DFT results

β-gallium oxide in No. 12, pair made of Li substituting for Ga and a vacant O site (Li_Ga–Va_O), mean bond lengths 1.91 Å to the 3 Ga neighbours of the O site and 2.00 Å to the 6 O neighbours of the Ga site, net magnetization 1 μB at charge -1 and 0 μB at charge -2, metastable configuration of charge -2 by HSE06 (remark: one charge is never the lowest (negative U)) => transition level above valence band (-1/-2) 3.51 eV, transition level below conduction band (-1/-2) 0.70 eV
tetragonal lead titanate in No. 99, Ir substituting for Ti (Ir_Ti) by HSE06 (remark: spin-orbit coupling matters here, and is left out; less sure for a partly filled d or f shell; a charge may not be stable; a lower state may be missing; the host's gap is unsure) => transition level above valence band (-1/-3) 2.94 eV, transition level below conduction band (-1/-3) 0.18 eV
inverse spinel zinc orthostannate in P4122, tetragonal, Er replacing Sn by DD-RSH-CAM (remark: a charge may not be stable; the host's gap may be too wide; this method missed its lab check; 4f levels left out) => transition level above valence band (0/-1) 1.88 eV, transition level below conduction band (0/-1) 2.90 eV
gallium nitride, pair made of Zn substituting for Ga and interstitial F (Zn_Ga–F_i), lowest-energy configuration for each charge state by r2SCAN (remark: not checked against measurements) => transition level above valence band (0/-1) 0.61 eV, pressure coefficient of the transition level's height above the valence band (0/-1) -1 meV/GPa, pressure coefficient of the transition level's depth below the conduction band (0/-1) 36 meV/GPa